{"formula": "InGaZnO₄ (amorphous, low density, 5.53 g/cm³)", "case": "Zn atom (bonded to 4 O at 1.92 to 1.99 Å) (the higher in coupling of 2 such), quenched structure 6, no defects", "xc": "r²SCAN", "remark": "such values missed their lab check; a learned potential made the glass", "⁶⁷Zn NQCC (C_Q) [MHz]": -8.0, "EFG asymmetry parameter η": 0.42}